First-principles data

cubic molybdenum trioxide, neutral O monovacancy (V_O), 32 atoms/cell / DFT (PBEsol) / density of states within about 0.4 eV of the Fermi level: 0.154 states/eV per atom
Al2CS (R3m), (11-20) surface, 3.4 Å film / DFT (LDA) / electron affinity: 3.29 eV
SnGe2Si5 (Pm) / DFT (PBE) / formation energy: 0.07 eV/atom
monoclinic S₈TaW₃ (No. 8), two-dimensional (2D) nanosheet, 2L / r2SCAN+rVV10 / cleavage energy: 0.41 J/m2
AlScO3 (C2/m) / SCAN / calculated band gap: 4.83 eV
monoclinic BiSb₃Se₂Te₄ (No. 6), two-dimensional (2D) nanosheet, 2L / PBE+D3(BJ) / ionization potential: 4.82 eV
orthorhombic Mo₂S₈TaTi (No. 25), Cl dopant on a S site (Cl_S) (next to 1 Mo and 2 Ti), 1 in every 32 substituted / PBE+D3(BJ) / density of states within about 0.4 eV of the Fermi level: 0.473 states/eV per atom
tetragonal sodium orthovanadate (No. 121), (100) facet, slab thickness = 12.5 Å / DFT (LDA) / ionization potential: 5.50 eV
orthorhombic Cl₃Cs₂I₃Pb₂ (No. 47) / r2SCAN+SOC (remark: doubtful: it includes the strain energy of another functional's geometry) / formation energy: -1.47 eV/atom
HfSiC2 (R3m), (11-20) surface, 8.3 Å film / DFT (PBE) / surface energy: 1.41 J/m2
wurtzite GaAs (P63mc), (10-10) surface, 13.7 Å film / SCAN (remark: doubtful: it includes the strain energy of another functional's geometry) / surface energy: 0.62 J/m2 [measured: GaAs (F-43m): surface energy 0.73 J/m² (single crystal, (110) face, indentation bend fracture)]
bcc Fe (Im-3m), (110) surface, 10.0 Å film / optB88-vdW / density of states within about 0.2 eV of the Fermi level: 1.165 states/eV per atom / spin polarisation near the Fermi level: 8.44 % / largest spin moment on one atom: 2.620 μB
tetragonal LiPd₂Tl (No. 139), Pb dopant on a Tl site (Pb_Tl), 1 in every 8 substituted / MACE-MPA-0 (machine-learned potential) / substitution energy: -0.13 eV
hexagonal FeHf₆Sb₂ (No. 189) / DFT (PBEsol) / formation energy: -0.49 eV/atom
silicon clathrate VIII, substitutional Ga (Ga_Si) (site 2 of 4), 1 in every 46 substituted / SCC-DFTB (tight binding) / net spin moment of the cell: 0.983 μB / largest spin moment on one atom: 0.137 μB
hexagonal Y166 (No. 191) / DFT (PBEsol) (remark: doubtful: it includes the strain energy of another functional's geometry) / formation energy: -0.17 eV/atom
bulk Janus 3R-MoSSe, two-dimensional (2D) nanosheet, 4L / PBE+D3(BJ) / mean distance to the nearest neighbour: 2.445 Å / height between the outermost atoms: 21.73 Å / mean spacing of the layers: 6.163 Å
tetragonal Au₂KNa (No. 123), (110) facet, slab thickness = 10.7 Å / DFT (LDA) / density of states within about 0.2 eV of the Fermi level: 0.229 states/eV per atom
monoclinic Ga₂Li₅NaZn (No. 8) / r2SCAN+D3(BJ) (remark: doubtful: it includes the strain energy of another functional's geometry) / energy of mixing from Na6ZnGa2 and Li6ZnGa2 in the C2/m structure: 13.27 meV/atom
beta-bismuth trifluoride, (001) facet, slab thickness = 7.6 Å / DFT (PBE) / mean distance to the nearest neighbour: 2.271 Å / distance between the film's outermost nuclei: 7.033 Å / shortest distance between two atoms: 2.111 Å
SiO2, (110) film, about 11 Å thick, with Se for the outermost O / hybrid DFT (HSE06) / ionization potential: 7.21 eV
cubic calcium chloride (No. 225), (110) facet, slab thickness = 7.0 Å / HSEsol / calculated band gap: 5.48 eV [measured: bulk CaCl2 (Pnnm): band gap 10.5 eV (single crystal, XPS and quantum yield)]
tetragonal Co₂Fe₂NiPt (No. 123) / DFT (PBE) / volume: 12.2 Å³/atom
cubic B₄N₃P (No. 215), neutral P monovacancy (V_P), 64 atoms/cell / DFT (PBE) / mean outward shift of the defect site's first shell of neighbours: -0.064 Å / largest shift of a host atom: 0.072 Å
C49-titanium disilicide, (001) facet, slab thickness = 12.5 Å / PW91 / work function: 4.46 eV [measured: TiSi2 (Fddd): work function 4.1 eV]
Mg2Zn2S3Se (P3m1), (11-20) surface, 3.9 Å film / r2SCANh / electron affinity: 2.67 eV
AlB2-type ZrB2 (P6/mmm), Hf substituting for Zr, 1 in 8 / MS2 / density of states within about 0.4 eV of the Fermi level: 0.095 states/eV per atom
monoclinic MoTaW₆ (No. 10), neutral antisite Mo on the Ta sublattice (Mo_Ta), 32 atoms/cell / DFT (PBEsol) / density of states within about 0.4 eV of the Fermi level: 0.451 states/eV per atom
WC-type tantalum carbide / DFT (PBEsol) / density of states within about 0.4 eV of the Fermi level: 0.740 states/eV per atom
MnNb₂, slab cut parallel to the (0001) plane, approx. thickness: 11 Å, orientation: {111} (parent cubic basis), substitution: Ti for outermost Nb / DFT (PBEsol) (remark: doubtful) / work function: 3.28 eV
monoclinic AlN₄Sc₂Y (No. 10) / DFT (PBEsol) / mean distance from Sc to its 6 nearest neighbours: 2.245 Å / mean distance from Al to its 6 nearest neighbours: 2.213 Å
S₂Se₂VW, two-dimensional (2D) nanosheet / PET-OMat-S (machine-learned potential) / energy of mixing from WVS4 and WVSe4 as such sheets: -5.242 meV/atom